First-principles data

zinc-blende GaP (space group F-43m)
functional: strained cells' stresses (r²SCAN+rVV10)
longitudinal modulus used as AMSET input: 167 GPa

Rb2WO4 (space group C2/m)
functional: strained cells' stresses (r²SCAN)
longitudinal modulus used as AMSET input: 43 GPa

LiBC4N4 (space group P-43m)
functional: strained cells' stresses (r²SCAN)
longitudinal modulus used as AMSET input: 37 GPa

Mg2ZnO3 (space group Immm, orthorhombic), temperature: 300, bands: hse06, carriers: electrons, doping: 19
functional: strained cells' stresses (r²SCAN)
longitudinal modulus used as AMSET input: 328 GPa

ordered In0.125Ga0.875As (space group F-43m, cubic), temperature: 600, bands: hse06, carriers: holes, doping: 19
functional: strained cells' stresses (r²SCAN)
longitudinal modulus used as AMSET input: 128 GPa

CdAlAsSe (space group R3m, rhombohedral), temperature: 300, bands: hse06, carriers: electrons, doping: 19
functional: strained cells' stresses (r²SCAN+rVV10)
longitudinal modulus used as AMSET input: 102 GPa

tetradymite (Bi2Te2S), temperature: 600, bands: hse06, carriers: holes, doping: 19
functional: strained cells' stresses (r²SCAN+rVV10)
longitudinal modulus used as AMSET input: 55 GPa

MgHg2S3 (space group Imm2, orthorhombic), temperature: 600, bands: hse06, carriers: electrons, doping: 19
functional: strained cells' stresses (r²SCAN+rVV10)
longitudinal modulus used as AMSET input: 82 GPa

Ag2ZnIn2S5 (space group C2221), temperature: 900, carriers: holes, doping: 19
functional: r2SCAN
longitudinal modulus used as AMSET input: 88 GPa

SnGe4Te4Se (space group R3m), temperature: 600, bands: hse06, carriers: holes, doping: 19
functional: strained cells' stresses (r²SCAN+rVV10)
longitudinal modulus used as AMSET input: 73 GPa

BaZn(CO3)F2 (space group P6_3/m, hexagonal)
functional: strained cells' stresses (r²SCAN)
longitudinal modulus used as AMSET input: 117 GPa

GeSiO3 (space group R-3, rhombohedral)
functional: strained cells' stresses (r²SCAN+rVV10)
longitudinal modulus used as AMSET input: 122 GPa

Ag2MgGeSe4 (space group I-4, tetragonal)
functional: strained cells' stresses (r²SCAN+rVV10)
longitudinal modulus used as AMSET input: 69 GPa

Y3GaS6 (space group Cmc2_1, orthorhombic), temperature: 900, carriers: electrons, doping: 19
functional: strained cells' stresses (r²SCAN+rVV10)
longitudinal modulus used as AMSET input: 117 GPa

Al2Te3 (aluminum telluride) (space group Cc, monoclinic)
functional: strained cells' stresses (r²SCAN)
longitudinal modulus used as AMSET input: 50 GPa

Cu2BeSiTe4 (space group I-42m, tetragonal)
functional: strained cells' stresses (r²SCAN+rVV10)
longitudinal modulus used as AMSET input: 104 GPa

CaPb3Te4 (space group Cmmm, orthorhombic), temperature: 600, carriers: holes, doping: 19
functional: strained cells' stresses (r²SCAN+rVV10)
longitudinal modulus used as AMSET input: 79 GPa

CsTlTe5 (space group Cmcm, orthorhombic)
functional: strained cells' stresses (r²SCAN+rVV10)
longitudinal modulus used as AMSET input: 29 GPa

Mg2HgTe3 (space group Imm2, orthorhombic), temperature: 600, bands: hse06, carriers: electrons, doping: 19
functional: strained cells' stresses (r²SCAN+rVV10)
longitudinal modulus used as AMSET input: 57 GPa

lapieite (CuNiSbS3)
functional: strained cells' stresses (r²SCAN+rVV10)
longitudinal modulus used as AMSET input: 99 GPa

ordered Mg0.5Cd0.5Te (space group I-42d, tetragonal), temperature: 600, bands: hse06, carriers: electrons, doping: 19
functional: strained cells' stresses (r²SCAN)
longitudinal modulus used as AMSET input: 57 GPa

Cd2Si2SbAs3 (space group C2)
functional: strained cells' stresses (r²SCAN)
longitudinal modulus used as AMSET input: 105 GPa

ordered SnSe0.5S0.5 (space group Pmn2_1, orthorhombic), temperature: 600, bands: hse06, carriers: holes, doping: 19
functional: strained cells' stresses (r²SCAN+rVV10)
longitudinal modulus used as AMSET input: 59 GPa

AcN (actinium nitride) (space group P6_3mc, hexagonal)
functional: strained cells' stresses (r²SCAN+rVV10)
longitudinal modulus used as AMSET input: 103 GPa